At the r2SCAN+rVV10 level, RbTbS$_2$ (10$\bar{1}$4) (R$\bar{3}$m) on top of silica (100) (I$\bar{4}$2d) shows a work of separation of 0.607 J/m², a shortest distance across of 2.13 Å and an interface dipole of -2.17 eV.
At the r2SCAN+rVV10 with HSE06 band edges level, PbTi$_3$O$_7$ (001) (P2$_1$/m) on top of lanthanum tantalate (011) (P2$_1$/c), coincidence cell 2 shows a valence offset (film less substrate) of 1.14 eV and a conduction offset (film less substrate) of -0.575 eV.
According to r2SCAN+rVV10, argon (111) (Fm$\bar{3}$m) on top of lutetium niobate (110) (C2/c), coincidence cell 3 has a work of separation of 0.218 J/m², a shortest distance across of 2.99 Å and an interface dipole of -0.364 eV.
According to r2SCAN+rVV10, monolayer SnS2 on Nb(110) (remark: the sheet didn't stay whole) has a unrelaxed work of separation of 8.41 J/m², a spacing of 1.73 Å, a work function of the contact of 4.68 eV and a change of vacuum level on adding the sheet of 1.52 eV.